Compound  Space group  Case  Theory  Remark  E<sub>vac</sub> − E<sub>VBM</sub> [eV]
HoTeI  Pmmn  (001) surface  r2SCAN+rVV10  4f levels left out  5.81